Simulation summary

Q: What does r2SCAN give for SrZnAsF [P4/nmm]?
A: The bulk modulus K is 60 GPa.

Q: What does r²SCAN+U give for Na2CrF4 [P21/c]?
A: The G is 24 GPa and the modulus of elasticity in tension is 61 GPa.

Q: What does the RPA on formation and cohesion (on r²SCAN's orbitals) give for PbBi4Te7 [P-3m1]?
A: The cohesive energy E_coh from ACFDT-RPA is 2.66 eV atom⁻¹ and the RPA-calculated E_form is -0.276 eV atom⁻¹.
In experiments on it, the formation enthalpy is -253 kJ/mol (298 K).

Task: estimate the r2SCAN result for EuCu3Fe4O12 [Im-3].
Answer: tensile strain at maximum stress 16 % and ideal tensile strength along ⟨100⟩ 19.7 GPa

Q: What does HSE06+TS (on r²SCAN+rVV10's structures) give for brucite Mg(OH)2 [P-3m1] (scheme: MBD-FI, parts: layers)?
A: The HSE06 exfoliation energy E_exf with TS dispersion correction is 51.3 meV/Å^2.

Task: estimate the r2SCAN result for LaBiO3 [R3c].
Answer: calculated bandgap energy 3.70 eV

Q: What does r²SCAN+U+rVV10 give for Co9FeO20 [P-1]?
A: The V/N is 10.0 A^3/atom.

Task: estimate the DD-r²SCANH with spin-orbit coupling result for LaRhO3 [Pnma].
Answer: calculated bandgap energy 1.74 eV
As measured, it has a band gap of 1.6 eV (perovskite, approximate value).